Simulation summary

AgGa2Al9 (P4/mmm)
functional: r2SCAN
closest Al–Al contact distance: 2.72 Å
closest Ga–Ga contact distance: 2.72 Å
shortest Ag–Ga distance: 2.75 Å